Simulation summary

The band of the O-H stretch of hydrogen-bonded OH bonded to three Al (4 modes per cell) at the reacting site before the step O-H* + HfCl4 → O-HfCl3* + HCl on (1-102)-oriented α-Al2O3 with a hydroxylated surface (4.1 terminal and 4.1 bridging OH sites/nm²) (1.2 nm² supercell) was studied in rev-vdW-DF2 (remark: not checked against measurements), where its IR intensity per cell with the field normal to the surface equals 610 km/mol.
Within r²SCAN, a P vacancy near the interface of pseudomorphic In0.5Ga0.5P on GaAs(001) (3.5 Å into the In0.5Ga0.5P from interface 1, at a site bonded to 2 Ga + 2 In) (remark: one site in one model; the same calculation in HSE06 missed its lab check) is found to have a disproportionation energy U_eff for 2 D^q → D^(q+1) + D^(q−1), q = 0 of 0.07 eV.
A Si atom (bonded to 2 O at 1.62 to 1.66 Å and 2 Si at 2.34 Å; bonded to the added O; 1.3 Å into the Si from the interface) at a regular Si-Si bond with added O (charge 0; 1.1 Å into the Si from the interface) in a stack of nitrided SiO2 on Si(001) was studied in HSE06 ΔSCF (remark: atoms' shifts narrowly missed their lab check; one small model of the interface; the frozen core made Si's shifts 12% too large in test molecules), where its Si 2p BE shift (zero at the mean line inside defect-free Si) equals 1.75 eV.
Within GGA-PBEsol, the step along [-12-10] (that of faces tilted towards (0001)) on the (10-11) surface of Co in P63/mmc (unreconstructed, terrace ending in a close pair of planes, one layer high, from the vicinal (20-23) surface with terraces 10.0 Å wide, second lowest-energy edge termination in PBEsol, whose least coordinated atom is Co with 7 neighbours, for the Co atom with 7 neighbours within 2.92 Å) is found to have an atomic shift from the bulk-truncated position perpendicular to the vicinal plane (positive toward the vacuum) of -0.13 Å, an average bond length change relative to bulk of -2.1 %, a centre of the occupied d band (ε_d − E_F) of -1.97 eV and a local magnetic moment of 1.77 μB.
Within ωB97M-V//r2SCAN+rVV10, the reaction NH3(g) + CH3* → NH2* + CH4(g) (exchange with a surface group; the molecule's H atom bonds to the surface group's C atom, and the rest of the molecule stays on the surface) at a surface Ga atom on otherwise clean GaN(10-10), with one In atom in the nearest like top site that isn't bonded to the site (a neighbouring N bears H, 1.32 nm² cell) (remark: not checked against measurements) is found to have an adsorption energy of the reactant before it reacts (negative values mean binding) of -1.63 eV, a reaction energy from separated reactants to separated products of -0.94 eV, a reaction energy excluding product desorption (separated reactants to adsorbed products) of -1.24 eV and an energy of desorption of the gaseous product of 0.31 eV.
4H-SiC (space group P6₃mc) in which Mg replaces 6.25% of the C atoms (3.0×10²¹ cm⁻³) (periodic array of neutral dopants, site beside 4 Si (quasi-cubic), at the undoped r2SCAN lattice, site symmetry 1) was studied in r²SCAN (remark: not checked against measurements; the structure may be peculiar to so small a cell; another form is close in energy, and other methods may prefer it), where its lattice strain Δc/c₀ at zero stress equals 2.556 %, its basal-plane strain upon cell relaxation equals 0.776 %, its linear lattice strain per unit dopant concentration equals 4.53 Å^3 and its calculated band gap change due to dopant-induced lattice strain alone equals -0.088 eV.
Within DD-r2SCAN, the (Na_Zn + S_O) complex in zinc monoxide (ZnO) (lowest-energy configuration for each charge state) (remark: not checked against measurements) is found to have a relaxation volume at charge +1, Fermi level at the top of the valence band of 17.5 Å^3, a ΔV_rel (q = +1, E_F = E_C) of 20.0 Å^3, a change in formation energy per unit tensile biaxial strain in the (001) plane for charge state +1 with the Fermi level at the valence band maximum of -130 meV/%, a dE_f/dε for uniaxial stress ∥ [100] (ε > 0 in tension, q = +1, E_F = E_VBM, min. over orientations) of -83 meV/% and a max. dE_f/dε over orientations (uniaxial stress ∥ [100], tensile ε > 0, q = +1, E_F = E_VBM) of 34 meV/%.
An O atom (bonded to 4 Ga; 3.27 Å from the defect) at an O vacancy (charge 0; the missing O was bonded to 3 Ga; nearest metals Ga at 1.6 Å, Ga at 1.7 Å, Ga at 2.3 Å, Ga at 3.2 Å and Ga at 3.3 Å) in amorphous Ga-Zn-O with Ga:Zn = 5:1 was studied in r²SCAN (remark: such values missed their lab check; a learned potential made the glass; includes a lasting rearrangement of the glass), where its ¹⁷O quadrupolar coupling constant C_Q equals -2.59 MHz and its η (EFG) equals 0.72.